## amorphous Ga-Zn oxide (Ga:Zn = 5:1), Ga atom (bonded to 4 O; 3.85 Å from the defect) at an O vacancy holding one H (charge +1; as H on metal; the missing O was bonded to 2 Ga and 1 Zn; nearest metals Ga at 2.0 Å, Ga at 2.0 Å, Zn at 2.6 Å, Ga at 3.1 Å and Ga at 3.3 Å)
HSE06 on r2SCAN geometries results
remark: such values missed their lab check; a learned potential made the glass
quadrupole coupling C_Q of ⁷¹Ga: 21.1 MHz

## amorphous gallium-zinc oxide (2:1 Ga:Zn), Ga atom (bonded to 5 O; 3.93 Å from the defect) at an O vacancy (charge +2; the missing O was bonded to 2 Ga and 1 Zn; nearest metals Zn at 1.9 Å, Ga at 1.9 Å, Ga at 3.0 Å, Zn at 3.3 Å and Ga at 3.5 Å)
HSE06 on r2SCAN geometries results
remark: such values missed their lab check; a learned potential made the glass; the sign means little, as η is near 1
quadrupole coupling C_Q of ⁷¹Ga: -10.7 MHz

## amorphous InGaZnO_x (In/Ga/Zn molar ratio 1/4/1), Ga atom (bonded to 4 O; 3.12 Å from the defect) at an O vacancy holding one H (charge -1; as H on metal; the missing O was bonded to 1 In, 1 Ga and 1 Zn; nearest metals Ga at 1.5 Å, In at 1.8 Å, Zn at 2.3 Å, In at 3.4 Å and Ga at 3.6 Å)
r2SCAN meta-GGA results
remark: such values missed their lab check; a learned potential made the glass; metals trap two of the electrons, and in HSE06 such forms are almost never as stable as charge +1
quadrupole coupling C_Q of ⁷¹Ga: -17.0 MHz
field-gradient asymmetry η: 0.66

## amorphous indium-gallium oxide (1:5 In:Ga), Ga atom (with a share of the trapped electrons; neighbours O at 1.96, 2.00 and 2.15 Å; nearest metal In at 2.96 Å; 3.25 Å from the defect) at an O vacancy holding one H (charge -1; as H on metal; the missing O was bonded to 3 Ga; nearest metals Ga at 2.0 Å, Ga at 2.2 Å, Ga at 2.2 Å, Ga at 3.4 Å and In at 3.5 Å)
HSE06 on r2SCAN geometries results
remark: such values missed their lab check; a learned potential made the glass; it may ionize in a larger cell; metals trap two of the electrons, and in HSE06 such forms are almost never as stable as charge +1
quadrupole coupling C_Q of ⁷¹Ga: -26.0 MHz
field-gradient asymmetry η: 0.79

## amorphous InGaZnO_x (In/Ga/Zn molar ratio 2/3/1), Ga atom (bonded to 4 O at 1.81 to 1.91 Å), melt-quench model no. 4, without defects
r2SCAN meta-GGA results
remark: such values missed their lab check; a learned potential made the glass; the sign means little, as η is near 1
quadrupole coupling C_Q of ⁷¹Ga: 15.4 MHz
field-gradient asymmetry η: 0.93

## amorphous Ga2O3, Ga atom (bonded to 4 O; 3.11 Å from the defect) at an O vacancy (charge +2; the missing O was bonded to 4 Ga; nearest metals Ga at 2.1 Å, Ga at 2.1 Å, Ga at 2.3 Å, Ga at 2.4 Å and Ga at 3.1 Å)
LAK on r2SCAN geometries results
remark: such values missed their lab check; a learned potential made the glass
quadrupole coupling C_Q of ⁷¹Ga: 22.2 MHz

## amorphous gallium-zinc oxide (1:1 Ga:Zn), Ga atom (bonded to 4 O; 3.42 Å from the defect) at an O vacancy holding two H (charge 0; as two H on metals; the missing O was bonded to 2 Ga and 1 Zn; nearest metals Ga at 1.8 Å, Ga at 2.1 Å, Zn at 2.1 Å, Ga at 3.5 Å and Zn at 3.7 Å)
LAK on r2SCAN geometries results
remark: such values missed their lab check; a learned potential made the glass
quadrupole coupling C_Q of ⁷¹Ga: 15.2 MHz

## amorphous In-Ga oxide (In:Ga = 1:2), Ga atom (bonded to 4 O; to 5 O without the defect; 2.52 Å from the defect) at an O vacancy (charge +2; the missing O was bonded to 1 In and 2 Ga; nearest metals In at 2.4 Å, Ga at 2.5 Å, Ga at 2.6 Å, Ga at 2.8 Å and Ga at 3.2 Å)
LAK on r2SCAN geometries results
remark: such values missed their lab check; a learned potential made the glass; includes a lasting rearrangement of the glass
quadrupole coupling C_Q of ⁷¹Ga: 23.8 MHz